Crystal  Symmetry  Theory  a-axis length [Å]  Length of lattice vector c [Å]
tetragonal BaTeSe2  No. 99  PBEsol  5.347  4.243